Computed values

With r²SCAN+SOC, we obtain for a neutral C interstitial in LuThAl6 (P-6m2) (24-atom cell, from the pure elements) (remark: doubtful: it includes the strain energy of another functional's geometry) an E_f of 1.03 eV.
With DFT-PBE, we obtain for a PdAuSn₈(0 1 0) slab (C222) (11.6 Å slab) a workfunction of 4.15 eV.
With PBE+D3, we obtain for the (110) surface of K2RbCl3 (I4/mmm) (12.7 Å film) (remark: doubtful: it includes the strain energy of another functional's geometry) a surface energy of 0.21 J m-2.
With rigid-ion Morse (force field), we obtain for a ScAlO₃(0 0 1) slab (C2/m) (6.4 Å slab) a surface energy of 1.28 J m-2.
Calculations on a WNb(1 0 0) slab (Cmmm) (11.2 Å slab) with WC yield a workfunction of 3.95 eV.
Calculations on the (100) surface of LaCuOS (P4/nmm) (7.9 Å film) with DFT-r2SCAN yield a surface energy of 0.84 J m-2.
Calculations on a sheet of AgAlCl4 (C2/m) (3 layers) with HSE06@PBE yield an electron affinity (EA) of 3.11 eV.
Calculations on ScZrGa2Ge2 (Amm2) with PET-OMAD-S (machine-learned potential) (remark: without LO-TO splitting) yield a highest Γ-point phonon frequency of 271 1/cm.
Calculations on the (11-20) surface of R8 Ge (R-3) (7.5 Å film, hydrogen-capped) with DFT-PBE yield a surface energy referenced to the bulk and molecular H₂ of 0.463 J m-2.
Calculations on a neutral W vacancy (V_W) in WTiSi₂ (Imm2) (32 atoms per supercell, pure elements as reference) with DFT-PBE yield an E_f of 1.73 eV.
Calculations on a neutral Sc vacancy (V_Sc) in ScInN₂ (R3̄m) (+2% biaxial strain in the (0001) plane (cubic {111}), 28-atom supercell) with DFT-PBE yield a mean radial displacement of the defect's first coordination shell (positive outward) of 0.198 Å and a displacement d_max of the most displaced host atom of 0.200 Å.
With DFT (LDA), we obtain for In₄Ga₂Se₃S₃ (Cm) (remark: doubtful: it includes the strain energy of another functional's geometry) an E_f of -0.51 eV/atom.